Computed values

When AlBN2 (P3m1, #156) (-4.5% biaxial strain in the (0001) plane, other dimensions held) is calculated with LDA, the calculated smallest direct gap is 4.973 eV.